DFT results

When Fe-site Pt in Al2Ir2Fe2TiZr (P-4m2) (substituted fraction x = 1/8) is calculated with DFT (PBEsol) (remark: doubtful: the moment doesn't fit the electron count, so bands are partly filled on this k-mesh), the calculated energy gap between occupied and unoccupied states is 0.000 eV. We ran DD-RSH-CAM on Tl2O2ClBr (Pmm2) and found that its calculated largest E_g near the Fermi energy is 2.592 eV and its calculated energy gap between occupied and unoccupied states is 2.592 eV. When a neutral Cu vacancy (next to 4 Ag and 8 Cu) in Cu3Ag2 (P42/m) (30-atom simulation cell, Ag-rich chemical potentials) is calculated with DFT (PBEsol), the E_f is 1.1 eV. When BiKSSe(11-20) (R3m) (film 10.4 angstroms in thickness) is calculated with HSE12s, the calculated energy band gap is 1.9 eV.